a-InGaZnO4 (low density, 4.75 g/cc), Zn atom (bonded to 4 O; 3.29 Å from the defect) at an O vacancy holding one H (charge +1; as H on metal; the missing O was bonded to 2 In and 1 Ga; nearest metals Ga at 1.8 Å, In at 2.3 Å, In at 2.4 Å, Ga at 3.3 Å and Zn at 3.4 Å) by r²SCAN (remark: not checked against measurements; a learned potential made the glass; without the cell's charged background, about 0.2 eV higher per unit of positive charge; with the core hole its sign may differ) => initial-state Zn 1s binding-energy shift (relative to its element's mean in the defect-free film) 0.44 eV, initial-state Zn 1s binding-energy shift (relative to the same atom without the defect) 0.00 eV